Calculated properties

formula, symmetry, case, theory, 3D migration barrier [eV]
CrB-type YGe, Cmcm, "Ge migration by the vacancy mechanism, path: the easiest that leads in all three directions", r2SCAN on a learned potential's paths, 3.48
BaYCuTe3, Cmcm, "Cu migration by the interstitial mechanism, charge: 1, path: the easiest that leads in all three directions", r2SCAN+rVV10 on a learned potential's paths, 1.37